Compound	Space group	Functional	Result
CsRb(BH4)2	R-3m	DFT-r2SCAN	average QTAIM atomic volume of Cs 38.4 Å³; average QTAIM atomic volume of Rb 28.8 Å³; average QTAIM atomic volume of B 4.2 Å³; average QTAIM atomic volume of H 12.2 Å³
Cs2OsF6	I4/mmm	DFT-r2SCAN	average QTAIM atomic volume of Cs 34.9 Å³; average QTAIM atomic volume of Os 11.7 Å³; average QTAIM atomic volume of F 16.1 Å³
PrCuGe2	Cmcm	DFT-r2SCAN	average QTAIM atomic volume of Pr 21.0 Å³; average QTAIM atomic volume of Cu 14.6 Å³; average QTAIM atomic volume of Ge 21.3 Å³
ZrCuB	Cmcm	DFT-r2SCAN	average QTAIM atomic volume of Zr 12.8 Å³; average QTAIM atomic volume of Cu 15.0 Å³; average QTAIM atomic volume of B 10.7 Å³